CdSb2 (space group I4122), -1.5% biaxial strain in the (110) plane; PBEsol (remark: without LO-TO splitting); maximum zone-center phonon frequency (no LO-TO splitting) 173 cm-1
SrSc2Te4 (space group P2/m); SevenNet-0 (machine-learned potential); mean atomic volume 34.3 Å3/atom
IrNb5 (space group Cmmm); r2SCAN+SOC; E_f -0.31 eV per atom
SiGeTe2I2 (space group P-1); PET-MAD-S 1.6+D3(BJ) (machine-learned potential); bulk modulus B0 15 GPa
Ag2PtHf (space group I4/mmm); LAK; average DOS within approximately ±0.2 eV of the Fermi level 0.427 states/eV per atom; Fermi-surface average of vF 4.629 10⁵ m/s
CdAl (space group P-6m2), 3 + 3 superlattice; PET-MAD-S 1.6 (machine-learned potential); mean atomic volume 19.3 Å3/atom
AlCu2Sr (space group R-3m); HSE06; lowest Γ-point phonon frequency excluding acoustic modes (imaginary reported as negative) 73.00 cm-1
Co3Mo (space group I4/mmm); PBEsol; average DOS within approximately ±0.2 eV of the Fermi level 0.992 states/eV per atom; Fermi-surface average of vF 2.528 10⁵ m/s; electron spin polarization in an energy window around EF -12.15 %; maximum spin magnetic moment on a single atom 0.960 μB
IrTaGe (space group F-43m), +2% biaxial strain in the (110) plane; PBEsol; mean atomic volume 18.0 Å3/atom
ordered Al0.5Ga0.5Se (space group Cm); DD-PBE0; calculated Eg 2.54 eV
ordered GeI0.75Br1.25 (space group Cm); LDA; Hill-averaged shear modulus GH 11.17 GPa; VRH-averaged elastic modulus E 28.48 GPa; highest zone-center phonon frequency of the computed cell 197.0 cm-1; mixing energy relative to GeI2 and GeBr2 in the P-3m1 structure 5.930 meV atom⁻¹; polycrystalline Poisson's ratio ν (Hill average) 0.275
Al2Au2S2TeSe (space group P1); PBEsol; bulk modulus B0 26 GPa
Zn2Cd2CaTe5 (space group R3m), +1.5% uniaxial strain along [0001]; vdW-DF-cx; calculated Eg (direct) 0.767 eV
In2AuSrGe (space group I4mm), -0.5% uniaxial strain along [110]; OFR2; average DOS within approximately ±0.2 eV of the Fermi level 0.245 states/eV per atom; energy difference ΔE with respect to the unstrained lattice 0.086 meV atom⁻¹; σ (uniaxial, tension positive) -0.400 GPa
Al2CrMn3B4 (space group Cm); LDA (remark: doubtful: it includes the strain energy of another functional's geometry); E_f -0.51 eV per atom
AlCsSe3 (space group Cc), +1.6% biaxial strain in the (001) plane, other dimensions held; PET-OMAD-S (machine-learned potential); lowest Γ-point phonon frequency excluding acoustic modes (imaginary reported as negative) 24.66 cm-1